DFT results

Q: What does DFT (r2SCAN) give for the (100) surface of SnGe2Si [I-42d]?
A: The surface energy is 1.0 J/m2.

Task: estimate the DFT (r2SCAN) result for the (100) surface of TiAuAl2 [P4/mmm].
Answer: surface energy 1.8 J/m2

Q: What does DFT (r2SCAN) give for the (100) surface of CdAg4Ge2S7 [Cc]?
A: The surface energy is 0.4 J/m2.

Task: estimate the DFT (r2SCAN) result for the (101) surface of Ag4SiO4 [P4_2/n].
Answer: surface energy 0.6 J/m2

Task: estimate the r2SCAN+rVV10 result for the (110) surface of NbK3Te4 [I-43m].
Answer: surface energy 0.3 J/m2

Task: estimate the DFT (r2SCAN) result for the (110) surface of CoTa3 [Pm-3n].
Answer: surface energy 3.0 J/m2

Q: What does DFT (r2SCAN) give for the (11-20) surface of Bi2NiHo6 [P-62m]?
A: The surface energy is 1.0 J/m2.

Task: estimate the DFT (r2SCAN) result for the (11-23) surface of Zr3O [R-3c].
Answer: surface energy 1.8 J/m2